Calculated properties

At the PBE level, a Zr4CN3(0 1 0) slab in C2/m, monoclinic (4.8 Å film) (remark: doubtful: it includes the strain energy of another functional's geometry) shows a γ_surf of 2.65 J m-2.